DFT results

- H4SnN2F2 (space group C2/m), sheet, 2 layers: vdW-DF-C09 CBM effective mass 0.41 m_0
- Sc3Ga2N5 (space group I4/mmm), (110) surface, 6.6 Å film: DFT-LDA EA 3.55 eV
- SrCaTi2O6 (space group I-42m), (100) surface, 5.5 Å film: DFT (PBEsol) EA 2.19 eV
- Ta2AsPO10 (space group C2, #5): DFT (PBEsol) mixing energy relative to TaPO5 and TaAsO5 in the C2/c structure 4.648 meV per atom
- PdCoNi5AgIn4 (space group Pmm2): r2SCAN meta-GGA net magnetic moment μ 0.23 μB/atom
- gallium(III) selenide, (010) thin film, ~12 Å thick, outermost Se replaced by S: WC ionisation energy 5.28 eV
- TiN (space group I4/mmm), neutral N vacancy, under +3% of biaxial strain in the (001) plane, 32-atom cell: DFT (PBE) mean outward displacement of first-shell atoms from the defect site 0.117 Å, maximum host-atom displacement Δr_max 0.134 Å
- rhombohedral germanium selenide (space group R3m, #160), two-dimensional (2D) nanosheet, 2-layer: rev-vdW-DF2 mean NN distance 2.566 Å, vertical height h between the lowest and highest atoms 5.909 Å, mean layer spacing 4.469 Å
- EuF2 (space group Fm-3m): SevenNet-0 (machine-learned potential) ΔH_f -3.77 eV/atom [experiment: formation enthalpy -1188 kJ/mol]
- Ru3NbTa2 (space group P4/mmm, #123), neutral missing Ta atom, 24-atom simulation cell: DFT (PBEsol) mean outward displacement of first-shell atoms from the defect site -0.020 Å, maximum host-atom displacement Δr_max 0.119 Å
- W14TaMo (space group I-42m): DFT (PBEsol) average volume per atom 16.0 Å3/atom
- Ta2AsP (space group Imm2): PET-OMAD-S (machine-learned potential) ΔH_f -0.81 eV/atom